Simulation summary

TaPb2LaO6 (space group C2/m); LAK; CBM effective mass: 0.39 m_0
AlGaO3 (space group Pmn21), biaxial ε∥ = +0.5%, (001) plane; PBEsol; CBM effective mass: 0.39 m_0
Ti2ZrHfO8 (space group C222), biaxial ε∥ = +2%, (100) plane; PBE (remark: doubtful); CBM effective mass: 0.86 m_0
TiSnO3 (space group Amm2), at 10 GPa; PBEsol; CBM effective mass: 0.78 m_0
Zr2O3Te (space group Pmm2); PBE; CBM effective mass: 0.44 m_0
HfZrCa2O6 (space group P4/mmm); r2SCAN; CBM effective mass: 0.53 m_0
Pb4Sb2S5Te2 (space group R-3m), [1-100] axis strained uniaxially by -1.6%; rev-vdW-DF2 (remark: doubtful: the gap is so narrow that the bands may be inverted); CBM effective mass: 0.09 m_0
NiHfSi (space group F-43m); PW91; CBM effective mass: 0.65 m_0
Nb2Pd3S8 (space group Pbam); r2SCAN (remark: doubtful); CBM effective mass: 0.77 m_0
Ca2TiSnO6 (space group P4/mmm); PBEsol (remark: doubtful); CBM effective mass: 0.65 m_0
Sn4S5Se3 (space group Cm), biaxial ε∥ = -1.6%, (001) plane; PBEsol; CBM effective mass: 0.29 m_0
Pb4SSe3 (space group Pmm2); rev-vdW-DF2 (remark: doubtful); CBM effective mass: 0.14 m_0
Ga5InN6 (space group P3m1); LDA; CBM effective mass: 0.13 m_0
MoW2S6, 2D slab, -1% equibiaxial in-plane strain; GFN1-xTB (tight binding); CBM effective mass: 0.53 m_0
W2SSeTe2 (space group P3m1), biaxial ε∥ = -3%, (0001) plane; GLLB-SC; CBM effective mass: 0.50 m_0
O3-RhNaO2, +3% biaxial strain in (0001), no Poisson relaxation; PBEsol; CBM effective mass: 0.92 m_0
SnCO4 (space group C2/m); PBE; CBM effective mass: 0.54 m_0
Al3GaInAs5 (space group R3m), +1.5% biaxial strain in (0001), no Poisson relaxation; PBE (remark: doubtful: the gap is so narrow that the bands may be inverted); CBM effective mass: 0.03 m_0
LuScTa2O8 (space group C2), -1% biaxial strain in the (001) plane; PBE (remark: doubtful); CBM effective mass: 1.43 m_0
Cs2O (space group R-3m), under +4.5% shear between [0001] and [1-100]; GLLB-SC; CBM effective mass: 0.52 m_0
Sr3SnTi2O9 (space group P-3m1); LDA; CBM effective mass: 1.12 m_0
AlSc2BN4 (space group Pm); PBE (remark: doubtful: the gap is so narrow that the bands may be inverted); CBM effective mass: 0.53 m_0
Cu2InGaO4 (space group P2/m), -1% uniaxial strain along [100]; r2SCAN; CBM effective mass: 0.50 m_0
NaInO2 (space group R-3m), +2% uniaxial strain along [11-20]; PBE; CBM effective mass: 0.27 m_0